DFT results

crystal & symmetry & case & theory & remark & result \\
\hline
rhombohedral Cu3 Pd13 S7 & R3m & - & RPBE & −0.48 eV on another face & adsorption energy of H by RPBE -0.15 eV \\
Pd5Se2 & C2/c & (111) surface & RPBE & - & adsorption energy of H by RPBE 0.04 eV; adsorption energy of OH by RPBE 1.17 eV; adsorption energy of H less that of OH by RPBE -1.13 eV \\